Calculated properties

With PBEsol on HSE06 geometries, we obtain for H_{i}–Sr_{Hf} in monoclinic HfO2 [P2_1/c] (charge 0, spin 1/2, about C1 symmetry, nucleus: O with 1 O at 2.08 Å and 4 Hf at 2.18 to 2.44 Å, 2.08 Å from the atom with the most spin) (remark: this charge is never the stable one) an isotropic hyperfine interaction with the oxygen-17 nucleus of -60.3 MHz, a ¹⁷O anisotropic HFCC A_aniso (A∥ = A_iso + 2A_aniso) of -60.8 MHz, a ¹⁷O quadrupolar coupling constant C_Q of -5.64 MHz and a Voronoi spin population of the atom of 0.386 electrons.